wurtzite AlN (P63mc), (10-10) surface, 10.8 Å film; revTPSS; EA: 2.8 eV [observed: AlN (P63mc): electron affinity = 1.9 eV]